Calculated properties

A Ga atom (bonded to 5 O; to 4 O without the defect; 3.69 Å from the defect) at an O vacancy holding two H (charge 0; as two H on metals; the missing O was bonded to 1 In, 1 Ga and 2 Zn; nearest metals Ga at 1.9 Å, Zn at 2.1 Å, Zn at 3.1 Å, In at 3.3 Å and In at 3.4 Å) in a-InGaZnO4 (cooling rate 270 K/ps) was studied in DFT (r2SCAN) (remark: such values missed their lab check; a learned potential made the glass; includes a lasting rearrangement of the glass), where its ⁷¹Ga quadrupolar coupling constant C_Q equals 11.1 MHz and its quadrupole asymmetry parameter η equals 0.21. A Ga atom (bonded to 4 O at 1.80 to 1.84 Å) in amorphous Ga2O3 (undefected host, quenched structure no. 4) was studied in HSE06 on r²SCAN geometries (remark: such values missed their lab check; a learned potential made the glass), where its ⁷¹Ga quadrupolar coupling constant C_Q equals 14.2 MHz.